Calculated properties

Task: estimate the r2SCAN+rVV10 result for La(001) deposited on LaScO3(010) (remark: this method failed a lab check: a work of adhesion's change between two substrates).
Answer: ideal work of separation (W_sep) 1.50 J m-2, work of adhesion W_ad (at most 2γ_metal) 1.50 J m-2 and contact angle 37 degrees

Task: estimate the r2SCAN+rVV10 result for monoclinic Ni3Sn4(100) on orthorhombic BaCO3(001) (remark: this method failed a lab check: work of separation).
Answer: separation work 0.37 J m-2

Task: estimate the r2SCAN+rVV10 result for hexagonal Zr5Al3C(0001) on cubic Li2O(111) (remark: this method failed a lab check: work of separation).
Answer: separation work 0.79 J m-2

Task: estimate the r2SCAN+rVV10 result for trigonal SiO2(10-10) on orthorhombic AlGaN2(100) [wurtzite (11-20)].
Answer: separation work 2.78 J m-2

Q: What does r2SCAN+rVV10 give for hexagonal AuSn(10-11) on orthorhombic AuSn4(010) (remark: the work of separation and contact potential missed their lab checks)?
A: The separation work is 1.16 J m-2 and the work function of the film minus that of the substrate is -0.01 eV.

Task: estimate the r2SCAN+rVV10 result for hexagonal AuSn(10-11) on SnSe(100) (Pnma) (remark: this method failed a lab check: work of separation).
Answer: separation work 0.57 J m-2

Task: estimate the r2SCAN+rVV10 result for orthorhombic Y3TaO7(010) on cubic Cu3TaS4(100).
Answer: separation work 0.72 J m-2 and interfacial dipole -1.91 eV

Task: estimate the r2SCAN+rVV10 result for Fm-3m PaN(110) on P-62m Pd2Si(10-10).
Answer: separation work 2.51 J m-2, shortest interatomic distance across the interface 2.29 Å and work function of the film minus that of the substrate -1.87 eV